Simulation summary

When rhombohedral CsBrCl2 (R-3m, No. 166) is calculated with WC, the mh* (harmonic average over directions) is 2.022 m_0. We ran r2SCAN meta-GGA on tetragonal ordered Cd0.8Mg0.2Se (I-4m2, No. 119) and found that its mh* (harmonic average over directions) is 0.328 m_0. When orthorhombic LuAlTa2O8 (Imm2, No. 44) is calculated with DFT (PBEsol), the mh* (harmonic average over directions) is 3.257 m_0, the VRH shear modulus G is 95.03 GPa, the VRH Young's modulus is 247.7 GPa, the Poisson's ratio (Voigt–Reuss–Hill average) is 0.303 and the speed of sound (longitudinal, polycrystalline) is 6.367 km s⁻¹. When monoclinic C2ZnN2S2 (P21/c, No. 14) is calculated with rVV10 (remark: doubtful), the mh* (harmonic average over directions) is 2.269 m_0. When CsZnI3 (Cmc21) is calculated with DFT-LDA (remark: doubtful), the mh* (harmonic average over directions) is 1.507 m_0. We ran DFT (PBEsol) on trigonal LaAg2InO4 (P-3m1, No. 164) (remark: doubtful) and found that its mh* (harmonic average over directions) is 2.975 m_0. When orthorhombic B4Se4Cl3F (Amm2, No. 38) is calculated with MGGAC, the mh* (harmonic average over directions) is 0.924 m_0. When Rb2SeCl4I2 (I4/m) is calculated with DFT-LDA (remark: doubtful), the mh* (harmonic average over directions) is 1.253 m_0.